Simulation summary

potassium cobalt aluminum silicide KCo3Al6Si2 (P4mm, no. 99) by r2SCAN meta-GGA -> density 3.90 g/cm³, energy above competing phases 134 meV/atom, cohesive energy 4.07 eV/atom, states at Fermi level 0.25 per eV per atom
intermetallic CoPd (Cmcm, no. 63) by r2SCAN meta-GGA -> density 10.46 g/cm³, energy above competing phases 50 meV/atom, cohesive energy 4.38 eV/atom, states at Fermi level 0.59 per eV per atom
Ir4B5 (P63/mmc) by r2SCAN meta-GGA -> density 14.63 g/cm³, energy above competing phases 70 meV/atom, cohesive energy 6.77 eV/atom, states at Fermi level 0.38 per eV per atom
intermetallic Pd2CuGa (I4/mmm, no. 139) by r2SCAN meta-GGA -> density 10.49 g/cm³, energy above competing phases -12 meV/atom, cohesive energy 4.23 eV/atom, states at Fermi level 0.23 per eV per atom
Nb5N6 (P63/mcm) by r2SCAN meta-GGA -> density 7.45 g/cm³, energy above competing phases -33 meV/atom, cohesive energy 6.82 eV/atom, states at Fermi level 0.41 per eV per atom
Zr7PtB8N2 (P-6m2, no. 187) by r2SCAN meta-GGA -> density 7.48 g/cm³, energy above competing phases 75 meV/atom, cohesive energy 7.01 eV/atom, states at Fermi level 0.20 per eV per atom
barium mercury sulfide BaHgS2 (I4/mcm, no. 140) by r2SCAN+rVV10 -> density 5.92 g/cm³, energy above competing phases 26 meV/atom, cohesive energy 3.66 eV/atom [experiment: BaHgS2 (Pmc21): density 5.92 g/cm³ (measured density)]
BiGaCl4 (P-4) by r2SCAN meta-GGA -> density 3.16 g/cm³, energy above competing phases 35 meV/atom, cohesive energy 2.84 eV/atom
BaLa22ThOTe47 (P1, no. 1) by r2SCAN meta-GGA -> density 6.63 g/cm³, energy above competing phases 47 meV/atom, cohesive energy 4.46 eV/atom
Na3C2As (R-3m) by DFT (PBEsol) -> density 2.36 g/cm³, energy above competing phases 29 meV/atom, states at Fermi level 0.21 per eV per atom
Sc2Ga5RhO12 (P-1) by r2SCAN meta-GGA -> density 5.41 g/cm³, energy above competing phases 11 meV/atom, cohesive energy 5.46 eV/atom
La3BiO3 (P42/mnm) by r2SCAN+rVV10 -> density 7.14 g/cm³, energy above competing phases 18 meV/atom, cohesive energy 6.43 eV/atom
scandium zirconium nitride Sc5Zr3N8 (R-3m, no. 166) by r2SCAN meta-GGA -> density 5.45 g/cm³, energy above competing phases 3 meV/atom, cohesive energy 6.85 eV/atom, states at Fermi level 0.21 per eV per atom
cesium scandium oxide CsSc3O5 (C2/m, no. 12) by r2SCAN+rVV10 -> density 4.18 g/cm³, energy above competing phases 45 meV/atom, cohesive energy 6.54 eV/atom
HfNiAl (P-62m) by r2SCAN meta-GGA -> density 9.48 g/cm³, energy above competing phases -66 meV/atom, cohesive energy 5.54 eV/atom, states at Fermi level 0.33 per eV per atom
Co3NiBe2Si2 (Pn-3m) by r2SCAN meta-GGA -> density 6.72 g/cm³, energy above competing phases 11 meV/atom, cohesive energy 4.96 eV/atom, states at Fermi level 0.26 per eV per atom